DFT results

r2SCAN+rVV10 predicts that BaEuH2I2 in P4mm has a conduction-band effective mass parallel to the ab plane of 0.44 m_0 and an electron effective mass along c of 0.52 m_0.
r²SCAN gives Eu2HoTaO6 in P21/c a conduction-band effective mass along b of 0.87 m_0, an electron effective mass m_e* at 10° to [10−1] of 1.2 m_0 and an electron effective mass m_e* at 26° to [101] of 1.4 m_0.
r2SCAN+rVV10 predicts that C6H6CoN8O4 in #15 has an effective mass of electrons at an angle of 6° to the crystallographic c axis of 7.8 m_0.
r²SCAN gives K4GeO4 in #14 an electron effective mass m_e* at 13° to [101] of 0.45 m_0, a conduction-band effective mass along b of 0.46 m_0 and an electron effective mass m_e* at 14° to [10−1] of 0.47 m_0.